Computed values

Task: estimate the ωB97X-D3(BJ) result for gaseous Rh(iPr-amd)(C2H4) (name: (N,N'-diisopropylacetamidinato)(ethylene)rhodium).
Answer: N–Rh–N valence angle 64 degrees